Calculated properties

Task: estimate the DFT (r2SCAN) result for the (011) surface of Sr2BiO4 [Pbam].
Answer: work function 3.59 eV

Task: estimate the DFT (r2SCAN) result for ZnYGe [P6_3/mmc, no. 194].
Answer: rigidity modulus 62 GPa and Young's modulus E 150 GPa